Calculated properties

DD-RSH-CAM gives a chromium interstitial defect (Cr_i) in CuAu-I Ga0.5Al0.5As (an ordered alloy) (remark: this charge state isn't settled) a nearest-neighbour Cr–As distance, charge state +1 of 2.55 angstrom.